Calculated properties

| Crystal | System | Theory | Remark | Isotropic ³³S hyperfine constant [MHz] | b(³³S) [A∥ = a + 2b] [MHz] |
|---|---|---|---|---|---|
| 4H-carborundum | S_C-S_C complex, 4H polytype, charge +1, spin 1/2, on the hexagonal site of C and the quasi-cubic site of C, about Cs symmetry, nucleus: S with 4 Si at 2.17 to 2.55 Å, part of the defect, 3.36 Å from the atom with the most spin | HSE06 hybrid DFT | the isotropic part lacks core polarization | 4.57 | 0.10 |
| cubic diamond (carbon) | point defect S_C, charge +1, spin 1/2, about C3v symmetry, nucleus: S with 4 C at 1.69 to 1.82 Å, part of the defect and with the most spin | HSE06 hybrid DFT | the isotropic part lacks core polarization | 62.8 | 34.1 |